r2SCAN meta-GGA run on In6La2Sr in P6/mmm finished: In 5p orbital occupancy per atom = 2.2, centroid of the occupied In 5p PDOS (EF = 0) = -2.41 eV
r2SCAN meta-GGA run on La6IrPt3 in P21/c finished: DOS at the Fermi level = 0.82 per eV per atom